TiN(111), with a full layer of O in the places of the next N, and H on one O in three, surface Ti atom (bonded to 3 O, and to F of the adsorbate; 0.6 Å above the adsorbate-free surface's top heavy atom) beside adsorbed atomic F, coverage 1.08 per nm² / RPBE ΔSCF on r²SCAN+rVV10 geometries (remark: its lab check passed, but had no case like this; an idealized termination; a bond of the surface opens) / titanium 2p3/2 core-electron binding energy shift (ΔCEBE) from the same level in the substrate: 1.17 eV
TiSi2(001) (Strukturbericht C54, clean surface), surface Ti atom (bonded to H and 8 Si, and to B of the adsorbate; level with the adsorbate-free surface's top heavy atom) beside reacted B2H6 (rearranged), areal coverage of 0.64 per square nanometer / RPBE ΔSCF on r²SCAN+rVV10 geometries (remark: its lab check passed, but had no case like this; the thin slab distorts; the surface is metastable, as it has a lower form; other products may be lower) / titanium 2p3/2 core-electron binding energy shift (ΔCEBE) from the same level in the substrate: 0.55 eV